Within r²SCAN on r²SCAN+rVV10 geometries, a substrate-free HfO$_{2}$ film 8 cation layers thick, cut parallel to the (112) plane of the tetragonal P42/nmc crystal (Miller indices referred to a 3.6 × 3.6 × 5.2 Å cell, NH substituted for O, 1 per 36 Å² surface cell on each side) (remark: not checked against measurements; it may have no barrier to the lower form; only metastable) is found to have a surface energy (mean of both faces, relative to the crystal and free NH3 and H2O at 0 K) of 2.2 J/m², an energy relative to the bulk monoclinic (P21/c) phase and free NH3 and H2O at 0 K of 773.3 meV per cation and an energy change from the bare film (per O replaced by NH, taking up NH3 and giving off H2O, negative if favorable) of 0.843 eV.